DFT results

Mg3Pd2Ag3 (P-62m), (10-10) surface, 18.8 Å film by mBEEF → work function 4.11 eV